wurtzite GaN (space group P63mc), F on N's site next to Fe on Ga's site, charge +1, spin 2, about Cs symmetry, nucleus: Ga with 4 N at 1.92 to 1.96 Å, 3.21 Å from the atom with the most spin, mean of 2 alike
functional: HSE06 hybrid DFT
quadrupole coupling eQVzz/h of ⁶⁹Ga: 6.24 MHz
field-gradient asymmetry η: 0.39
net spin on the atom (in its Voronoi cell): 0.009 electrons
net s spin on the atom (in its PAW sphere): 0.003 electrons
net p spin on the atom (in its PAW sphere): 0.005 electrons
net d spin on the atom (in its PAW sphere): 0.003 electrons

beta-gallium sesquioxide (space group C2/m, no. 12), complex of substitutional Fe on the Ga site and substitutional Si on the Ga site (Fe<sub>Ga</sub>–Si<sub>Ga</sub>), charge +1, spin 5/2, on the Ga site with 4 O at a mean 1.84 Å and the Ga site with 6 O at a mean 2.00 Å, about Cs symmetry, nucleus: Ga with 4 O at 1.83 to 1.87 Å, 3.34 Å from the atom with the most spin, mean of 2 alike
functional: r²SCAN on HSE06 geometries
quadrupole coupling eQVzz/h of ⁶⁹Ga: 14.9 MHz
net spin on the atom (in its Voronoi cell): 0.006 electrons